- Ti2O(PO4)2 (P-1), self-localized electron: r2SCAN trapping energy 0.74 eV, level below conduction band 1.62 eV, distortion energy 0.88 eV, hopping barrier 0.23 eV
- YSbS3 (P21/m), self-trapped hole: r²SCAN+rVV10 (remark: no self-trapped carrier was found) trapping energy 0.00 eV
- MgHgSi2P4 (I-4), self-trapped electron: r2SCAN (remark: no self-trapped carrier was found) trapping energy 0.00 eV
- MgGa2O4 (P4122), self-trapped hole: r2SCAN trapping energy 0.57 eV, level above valence band 1.77 eV, distortion energy 1.20 eV, hopping barrier 0.09 eV
- CuAu-ordered copper aluminum disulfide, hole self-trapping: r2SCAN (remark: no self-trapped carrier was found) trapping energy 0.00 eV
- double perovskite Ba2YSbO6, self-localized electron: r2SCAN trapping energy 0.74 eV, level below conduction band 2.21 eV, distortion energy 1.47 eV
- half-Heusler YPdSb, hole self-trapping: r2SCAN (remark: no self-trapped carrier was found) trapping energy 0.00 eV
- fergusonite LaNbO4 (C2/c), self-trapped hole: r2SCAN trapping energy 0.47 eV, level above valence band 1.64 eV, distortion energy 1.17 eV, hopping barrier 0.16 eV
- Mg2SnSiP4 (I-4), self-localized electron: r2SCAN (remark: no self-trapped carrier was found) trapping energy 0.00 eV
- β-vanadium(V) oxide (P21/m), self-localized electron: r²SCAN+rVV10 (remark: no self-trapped carrier was found) trapping energy 0.00 eV
- KCu3Te2 (C2/m), self-localized electron: r2SCAN (remark: no self-trapped carrier was found) trapping energy 0.00 eV
- AuSeO3 (P-1), self-localized electron: r²SCAN+rVV10 trapping energy 0.46 eV, level below conduction band 1.05 eV, distortion energy 0.59 eV, hopping barrier 0.24 eV
- Ba3Hf2O7 (I4/mmm), self-localized electron: r2SCAN (remark: no self-trapped carrier was found) trapping energy 0.00 eV
- Pb4ZrTi3O12 (I4mm), self-trapped electron: r2SCAN trapping energy 0.26 eV, level below conduction band 0.86 eV, distortion energy 0.60 eV
- Li4SeO5 (C2/c), hole self-trapping: r2SCAN trapping energy 0.94 eV, level above valence band 2.66 eV, distortion energy 1.72 eV
- MgHgZn2Se4 (I-42m), self-localized electron: r²SCAN+rVV10 (remark: no self-trapped carrier was found) trapping energy 0.00 eV